Simulation summary

β-Si3N4(0001) surface terminated with 6.0 NH2 and 6.0 NH per nm², band of the symmetric N-H stretch of hydrogen-bonded NH2 bonded to Hf and Si (one mode per cell) at the reacting site before the step N-HfCl3* + N2H4 → N-HfCl2(NHNH2)* + HCl (earlier: HfCl4 binds at N-H and loses Cl as HCl), 1.5 nm² per periodic cell / r²SCAN+rVV10 (remark: such values missed their lab check in r2SCAN+rVV10; rough for a hydrogen-bonded group) / Morse-estimated fundamental ν_01: 3209 cm-1
(-111) facet of monoclinic HfO2 hydroxylated to 2.3 terminal and 2.3 bridging OH sites per nm², band of the O-H stretch of hydrogen-bonded OH bonded to two Hf (3 modes per cell) at the reacting site before the step O-H* + TiCl4 → O-TiCl3* + HCl, 1.3 nm² per periodic cell / r²SCAN+rVV10 (remark: such values missed their lab check in r2SCAN+rVV10; rough for a hydrogen-bonded group) / Morse-estimated fundamental ν_01: 2809 cm-1
alpha-cristobalite SiO2 (101) surface carrying 4.9 × 10¹⁴ single silanols/cm², band of the O-H stretch of weakly hydrogen-bonded OH bonded to Si (one mode per cell) at the reacting site after the step O-HfCl3* + Me2NNH2 → O-HfCl2(NHNMe2)* + HCl (earlier: HfCl4 binds at O-H and loses Cl as HCl), 1.6 nm² per periodic cell / r²SCAN+rVV10 (remark: such values missed their lab check in r2SCAN+rVV10; the product may have lower forms; rough for a hydrogen-bonded group) / Morse-estimated fundamental ν_01: 3584 cm-1